First-principles data

Crystal & Space group & System & Theory & Remark & Result \\
\hline
the gas-phase dissociative electron attachment e⁻ + SiCl2(SH) → SiCl(SH)⁻ + Cl & - & - & B2GP-PLYP-D3(BJ)//ωB97X-D3(BJ) & not checked against measurements & thermochemical onset at 0 K 1.88 eV \\
interstitial H in amorphous In-Ga-Zn-O with an In:Ga:Zn atomic ratio of 10:1:1 & - & - & DFT-HSE06 & a learned potential made the glass; not checked against measurements; the RPA puts such levels lower in energy; some of its traps are shallow in r2SCAN, and may ionise in a larger cell & standard deviation over samples of the +1/-1 occupancy level, each charge at its most stable site 0.11 eV \\
alpha-quartz SiO2 & P3221 & C on Si's site next to Sn on Si's site, charge +1, C1 symmetry, local vibrational mode: the 2nd highest of 2 & PBEsol at r2SCAN's lattice & its lab check passed, but had no case like this & harmonic frequency ω 1459 1/cm \\
subsurface interstitial F under the Si-terminated Mo3Si(110) surface & - & 1.5 F atoms/nm², most stable site 2.15 to 4.3 Å deep & rev-vdW-DF2 & - & smallest of the three fluorine vibration frequencies in the rigid-lattice approximation 333 1/cm; middle of three vibrational eigenfrequencies with only the F atom free to move 369 1/cm; largest of the three fluorine vibration frequencies in the rigid-lattice approximation 494 1/cm \\